crystal  system  method  remark  result
α-cristobalite SiO2(101) surface with 4.9 single silanol groups per nm²  band of the antisymmetric Si-O stretch of O bonded to two Si (one mode per cell) at the reacting site before the step O-SiMe3* + SiH(NMe2)3 → O-SiH(NMe2)2* + SiMe3(NMe2) (earlier: SiMe3(NMe2) binds at O-H and loses NMe2 as HNMe2), simulation cell of 1.6 nm²  r2SCAN+rVV10  such values missed their lab check in r2SCAN+rVV10  harmonic vibrational wavenumber ν̃ 1084 cm⁻¹; harmonic frequency with H replaced by D 1084 cm⁻¹
clean (110) surface of molybdenum  band of the antisymmetric deformation of CH3 bonded to In and Mo (the higher in wavenumber of 2 such; one mode per cell) at the reacting site after the step InMe3 → InMe2* + Me*, simulation cell of 1.1 nm²  DFT (PBEsol)  such values missed their lab check in r2SCAN+rVV10; the product may have lower forms  harmonic vibrational wavenumber ν̃ 1353 cm⁻¹